Computed values

r²SCAN with HSE06 band edges predicts that the point defect S_Ge in BeAg2GeS4 (space group I-4, #82) (in the growth that favours it most) has an E_form (E_F at midgap) of 2.59 eV.
r²SCAN with HSE06 band edges gives N on O's site in brookite TiO2 (space group Pbca) (site 8c at 0.18 0.51 0.35, in the growth that favours it most) (remark: further charges may be stable) an E_form (E_F at midgap) of 2.14 eV.
r²SCAN with HSE06 band edges gives Mg on Ti's site in karrooite (MgTi2O5) (space group Cmcm) (in the growth that favours it most) an E_form (E_F at midgap) of 1.72 eV.
r²SCAN+rVV10 with HSE06 band edges predicts that the point defect Pr_Cd in BeCd3Te4 (space group P-43m, #215) (in the growth that favours it most) has an E_form (E_F at midgap) of 1.64 eV.